crystal  method  remark  decadic logarithm of the complexation constant at 25 °C
[FeCl(H2O)5]²⁺ + Cl⁻ = [FeCl2(H2O)4]⁺ + H2O in aqueous solution  PBE0-D3(BJ)/SMD//B3LYP-D4 with no outer waters  the same calculation in ωB97M-V/SMD missed its lab check; the method's mean absolute error on like measurements is 8.8 log units  12.3